DFT results

* the reaction Al(hfac)(CH3)2* → Al(hfac)(CH3)* + CH3* on Ru(0001), hfac: hexafluoroacetylacetonate: rev-vdW-DF2 Al-C distance in the transition state (breaking bond) 2.16 Å, magnitude of the transition state's imaginary frequency (rigid slab) 138 cm-1, net Bader charge on the adsorbate in the transition state -0.93 e, zero-point correction to the forward barrier -0.02 eV
* Mo(N(CH3)2)2 adsorbed on Si-terminated tetragonal MoSi2(112) precovered with 14.5 Si per nm², 1.65 nm² cell: optB88-vdW//rev-vdW-DF2 (remark: the same calculation in rev-vdW-DF2 missed its lab check on clean surfaces; the surface itself rearranges; the search may have missed a lower arrangement of the layer) formation energy (against Mo(s), CH4(g), NH3(g) and H2(g)) 2.67 eV
* amorphous mixed oxide of indium, gallium and zinc in the atomic proportions 5:1:3, O atom (bonded to 4 In at 2.06 to 2.23 Å), defect-free, quenched sample 3: r2SCAN with semicore states (remark: such values missed their lab check; a learned potential made the glass) quadrupole coupling C_Q of ¹⁷O 1.72 MHz
* Al$_{2}$O$_{3}$ glass, one N2 molecule, at one cell's bottleneck, in a ring of 5 Al and 5 O atoms, centred 0.79 Å from the nearest atom of the undisturbed glass, closest contact N to Al 2.18 Å, at the transition state: r2SCAN+rVV10 (remark: a learned potential made the glass; bonds of the glass change; for the intact gas, which may also react with the glass; a lower path may be missing) harmonic wavenumber of the guest with the glass held still (highest mode) 2280 cm-1, harmonic wavenumber of the guest with the glass held still (2nd highest mode) 420 cm-1, harmonic wavenumber of the guest with the glass held still (3rd highest mode) 380 cm-1, harmonic wavenumber of the guest with the glass held still (4th highest mode) 300 cm-1, harmonic wavenumber of the guest with the glass held still (5th highest mode) 260 cm-1